Within DFT (r2SCAN), Tl3TaS4 [I-43m] is found to have a theoretical direct band gap of 2.955 eV. In the lab, it shows a band gap of 2.6 eV.

Within hybrid DFT (HSE06), YBS3 [C2/m, monoclinic] (+0.75% biaxial strain in the (001) plane) is found to have an average volume per atom of 18.2 A^3/atom.